Computed values

Task: estimate the result of a mean-field microkinetic model on optB88-vdW//rev-vdW-DF2 (worse than guessing on published processes) for thermal atomic layer deposition of Ir on Ir(100) using Ir(CH$_2$CHCH$_2$)(CO)$_3$, O$_2$ and H$_2$, pulsed in that order (doses: 10 Pa for 2 s then 100 Pa for 10 s then 100 Pa for 10 s, with 5 s purges) (remark: this model missed its lab check; the precursor already loosens a ligand as it lands; the model has no sink for the precursor's carbon, so any that stays limits growth; unlimited, CVD-like growth from an endless supply of gas, with solid C favoured; the outcome rests on a by-product's vapour pressure, which is very unsure).
Answer: net growth per cycle of iridium at a deposition temperature of 400 °C 170 atoms/nm²